DFT results

DFT-HSE06 predicts that interstitial Mn in HfO2 (space group Pca21) (remark: a lower state may be missing; less sure for a partly filled d or f shell; the host's gap may be too narrow; this method missed its lab check) has a double acceptor level (−/2−) above E$_{v}$ of 5.55 eV, a double acceptor level (−/2−) below E$_{c}$ of 0.54 eV, a triple acceptor level (2−/3−) above E$_{v}$ of 5.79 eV and a triple acceptor level (2−/3−) below E$_{c}$ of 0.31 eV.

DFT-r2SCAN gives Au on In's site in bixbyite In2O3 (space group Ia-3) (on the In site with 6 O neighbours at a mean 2.18 Å, net spin 1 μB at charge +1 and 0 μB at charge 0, in a metastable form at charge 0) (remark: one charge is never the lowest (negative U); the host also self-traps holes; such barriers missed their lab check, and real ones can be far lower) a non-radiative hole-capture barrier by Marcus theory, starting from charge state 0 of 0.01 eV.

PBE0-D3(BJ)//ωB97X-D3(BJ) gives the gas-phase dissociative ionization e⁻ + Se(NEt2)(OH) → Se(OH) + NEt2⁺ (rearranged) + 2 e⁻ (remark: not checked against measurements) a thermochemical threshold at 0 K of 7.32 eV.

rev-vdW-DF2 gives atomic H adsorbed on Mo(321) precovered with 2.4 acac per nm² (1.67 nm² cell, acac: acetylacetonate) (remark: this method missed its lab check on clean surfaces; the clean surface's cell may differ in width) a change in E$_{ads}$ with respect to the pristine surface (positive = less strongly bound) of 0.01 eV.